compound, symmetry, system, theory, density of states within about 0.2 eV of the Fermi level [states/eV per atom]
AlB3N2P2, No. 156, at p = 0.5 GPa, r2SCAN+rVV10, 0.153